tungsten (W) in Fm-3m / vdW-DF-cx / theoretical energy gap: 0.00 eV [expt.: W (phase not stated): band gap 0 eV (a metal, no gap)]